Within r²SCAN, rhombohedral HfTaC₂ in R3̄m is found to have a density of states within about 0.2 eV of the Fermi level of 0.262 states/eV per atom and a mean Fermi velocity of 7.917 10⁵ m/s.

FeMnCdPb in P4mm (at 3 GPa) was studied in LDA, where its density of states within about 0.2 eV of the Fermi level equals 0.856 states/eV per atom, its mean Fermi velocity equals 2.658 10⁵ m/s, its spin polarisation near the Fermi level equals -65.26 % and its largest spin moment on one atom equals 3.775 μB.

rhombohedral DyZnPO in R3̄m was studied in r²SCAN, where its density of states within about 0.2 eV of the Fermi level equals 1.265 states/eV per atom, its spin polarisation near the Fermi level equals -95.61 % and its largest spin moment on one atom equals 4.738 μB.

Within LDA, kappa-Fe₃AlC is found to have a density of states within about 0.2 eV of the Fermi level of 1.091 states/eV per atom, a spin polarisation near the Fermi level of -47.18 % and a largest spin moment on one atom of 0.374 μB.

Within PBEsol, orthorhombic Ta₂Nb₃C₂N₃ in Amm2 ((001)-plane biaxial strain: +3.6%, cell clamped out of plane) is found to have a density of states within about 0.2 eV of the Fermi level of 0.535 states/eV per atom, an energy relative to the unstrained cell of 66.34 meV/atom and a mean in-plane stress, positive in tension of 25.18 GPa.

Within r²SCAN, hexagonal manganese mononitride in P6₃mc (under biaxial strain of +2% in the (0001) plane) is found to have a density of states within about 0.2 eV of the Fermi level of 0.589 states/eV per atom, a mean Fermi velocity of 4.088 10⁵ m/s, a spin polarisation near the Fermi level of 2.24 % and a largest spin moment on one atom of 2.281 μB. Measurements on unstrained MnN (θ, tetragonally distorted rocksalt, I4/mmm) find an ordered moment of 3.3 μB (for Mn, 298 K, neutron powder diffraction).

Within PBE, trigonal ScCoTeSe in P3m1 is found to have a density of states within about 0.2 eV of the Fermi level of 0.767 states/eV per atom and a mean Fermi velocity of 2.940 10⁵ m/s.

Within rSCAN, tetragonal Mn₂FeNi in P4/mmm (under biaxial strain of -2.25% in the (100) plane) is found to have a density of states within about 0.2 eV of the Fermi level of 0.616 states/eV per atom, a mean Fermi velocity of 3.897 10⁵ m/s, a spin polarisation near the Fermi level of -57.28 % and a largest spin moment on one atom of 3.413 μB.

Within PBEsol, Cr2Tl in I4/mmm (+1% uniaxial strain along [001]) is found to have a density of states within about 0.2 eV of the Fermi level of 0.931 states/eV per atom, a mean Fermi velocity of 2.958 10⁵ m/s, an energy relative to the unstrained cell of 0.226 meV/atom and a uniaxial stress, positive in tension of 0.765 GPa.

Within PBEsol, orthorhombic VSiCSn in Pmm2 (remark: not the ground state; doubtful) is found to have a density of states within about 0.2 eV of the Fermi level of 0.786 states/eV per atom and a mean Fermi velocity of 2.274 10⁵ m/s.

Within PBEsol, tetragonal ordered Ta₀.₇₅Nb₀.₂₅C in I4/mmm (-2.25% uniaxial deformation along [100], cell otherwise fixed) is found to have a density of states within about 0.2 eV of the Fermi level of 0.309 states/eV per atom, an energy relative to the unstrained cell of 15.90 meV/atom and a uniaxial stress, positive in tension of -20.41 GPa.

tetragonal Mg₂PbPBr₃ in P4/mmm was studied in PBEsol, where its density of states within about 0.2 eV of the Fermi level equals 0.124 states/eV per atom.